Calculated properties

According to DFT (PBEsol), MgPtPdAu (Pmmm) has a resistivity at 300 K of 8 μΩ cm.
At the HSE06 hybrid DFT level, ordered Ga0.8Al0.2As0.6Sb0.4 (R3m) ((10-10) plane strained biaxially by +2.4%) shows an energy relative to the unstrained cell of 12.59 meV/atom and a mean in-plane stress, positive in tension of 3.094 GPa.
At the DFT (PBEsol) level, BaCuSn3 (I4mm) ((100) plane strained biaxially by -0.5%) shows a lowest optical phonon at the zone centre (negative if imaginary) of 66.22 cm⁻¹.
At the PET-MAD-S 1.6 (machine-learned potential) level, W7Ir (Pm-3) shows a volume of 16 Å³ per atom.
At the MS1 level, TiCo3Al2 (P4/mmm) (remark: doubtful: it includes the strain energy of another functional's geometry) shows a formation energy of -0.6 eV per atom.
At the mBEEF level, HfTeH2 (R3m) shows a volume of 13 Å³ per atom.
According to AM05, TiNiGe (Pnma) ((001) plane strained biaxially by +0.75%) has a volume of 14 Å³ per atom.
At the vdW-DF-cx level, Ti3NbCo4Ni2Al2 (Cm) (remark: doubtful: it includes the strain energy of another functional's geometry) shows an energy of mixing from Ti2Co2NiAl and Nb2Co2NiAl in the Cmmm structure of 16.18 meV/atom.
At the MACE-MPA-0 (machine-learned potential) level, Co2CuSn (P4/mmm) shows a highest zone-centre vibration of the computed cell of 239.2 cm⁻¹.
At the DFT-LDA level, A15 V3Sb (Pm-3n) shows a density of states within about 0.2 eV of the Fermi level of 0.661 states/eV per atom.
At the HSE06 hybrid DFT level, ordered SrCdSi0.5Ge0.5 (P4mm) (remark: without LO-TO splitting) shows a highest zone-center phonon frequency of 225 cm⁻¹.
At the LAK level, Ta3Mo2Co (P4/mmm) (remark: doubtful: it includes the strain energy of another functional's geometry) shows a formation energy of -0.1 eV per atom.
At the MS2 level, AlGa3C2O2 (Fmm2) (remark: doubtful: it includes the strain energy of another functional's geometry) shows a formation energy of -0.7 eV per atom.
According to HSE06 hybrid DFT, ordered CdS0.8Se0.2 (R3m) (pressure: 4 GPa) has a lowest optical phonon at the zone centre (negative if imaginary) of 24.13 cm⁻¹.
At the r2SCAN meta-GGA level, Zr3VRu4 (Im-3m) shows a net magnetic moment of 0.2 μB per atom.
At the r²SCAN+D3(BJ)-ATM level, Sb4O2S2TeSe (Cm) shows a volume of 24 Å³ per atom.